Calculated properties

F$_{6}$PdRb$_{2}$ (111) (Fm$\bar{3}$m), 4.9 Å slab / r2SCAN+D3(BJ)-ATM / surface energy per unit area 0.2 J/m²
S$_{5}$Se$_{3}$V$_{4}$ (Cm) / HSE06+D3(BJ) / N(E) within ~0.4 eV of E$_{F}$ 0.182 states/eV per atom / spin polarisation of the electronic states near the Fermi level 56.47 % / largest single-site spin moment (m$_{max}$) 1.459 μ_B
AlCa$_{2}$O$_{6}$Ta (010) (P2$_{1}$/c), 5.4 Å slab / HSE06 / calculated E$_{g}$ 4.6 eV
Mg$_{2}$Rh (110) (I4/mmm), 4.5 Å slab / PBEsol / workfunction 3.9 eV
Al$_{5}$HfNi (P4/mmm), neutral V$_{\mathrm{Ni}}$ defect, calculated in a cell of 28 atoms / HSE06 / N(E) within ~0.4 eV of E$_{F}$ 0.298 states/eV per atom
Ge$_{2}$MoSi$_{2}$W (P4/mmm), neutral Si$_{\mathrm{Mo}}$ defect, calculated in a cell of 24 atoms / HSE06 / N(E) within ~0.4 eV of E$_{F}$ 0.253 states/eV per atom
Ca$_{3}$Si$_{4}$Zn$_{2}$ (010) (C2/m), 8.2 Å slab / r2SCAN+rVV10 / workfunction 3.6 eV
paratellurite (tellurium dioxide), (101)-oriented surface, 8.1 Å slab / PBEsol / surface energy per unit area 0.4 J/m²
NiS$_{2}$ (nickel disulfide) (Pnnm), (100)-oriented surface, 9.0 Å slab / LDA (remark: doubtful: it includes the strain energy of another functional's geometry) / surface energy per unit area 0.9 J/m²
AsSr$_{2}$ (I4/mmm) / HSE06 / calculated gap between the highest occupied and lowest unoccupied levels 0.148 eV
LaBiRu2O6 (R3), neutral O vacancy (5-fold site), 30-atom cell / HISS (remark: doubtful: the average over energy may be far from the value at the Fermi level itself, and can even change the other way) / N(E) within ~0.4 eV of E$_{F}$ 0.262 states/eV per atom
H$_{4}$PdRb$_{2}$ (P4$_{2}$/mnm), Sb$_{\mathrm{Pd}}$ defect, 1/8 substitution / HSE06 / calculated largest E$_{g}$ near the Fermi energy 1.696 eV / calculated gap between the highest occupied and lowest unoccupied levels 1.147 eV / total magnetization of the cell 1 μ_B / largest single-site spin moment (m$_{max}$) 0.085 μ_B
ScCu2Al (Fm-3m), Ta substituting for Sc, 1 in 8 / PBEsol / substitutional energy 1.1 eV
AuPd$_{2}$Zr (I4/mmm), Ag$_{\mathrm{Pd}}$ defect, 1/16 substitution / r2SCAN-L (remark: doubtful: it includes the strain energy of another functional's geometry) / substitutional energy 1.1 eV
half-Heusler HfRhAs (F-43m), (110) surface, 10.6 Å film / GAM / surface energy per unit area 1.4 J/m²
VCuZn6 (P4/mmm), neutral V vacancy, 32-atom cell / PBEsol / N(E) within ~0.4 eV of E$_{F}$ 0.398 states/eV per atom / spin polarisation of the electronic states near the Fermi level 8.17 % / total magnetization of the cell 1.256 μ_B / largest single-site spin moment (m$_{max}$) 0.625 μ_B